Within DFT-PBEsol, InPt2SrTi in #119 (remark: without LO-TO splitting) is found to have a highest phonon wavenumber at q = 0 (without LO–TO splitting) of 213 cm-1. LaO3Y in #164 was studied in PET-OMat-S (machine-learned potential), where its volume equals 15.2 Å^3/atom.